Computed values

time-dependent r²SCAN run on monoclinic GaS3Sc (space group Cc, no. 9) finished: main peak position of the TDDFT energy-loss function = 18.5 eV